According to GW (G0W0@LDA), InGa2P3 (P3m1, #156) (-2.4% biaxial strain in the (11-20) plane) has a theoretical direct band gap of 1.462 eV.

According to HSE06@PBE, ZnPtF6 (R-3, #148) (+1% uniaxial strain along [11-20], other dimensions held) has a theoretical direct band gap of 4.308 eV.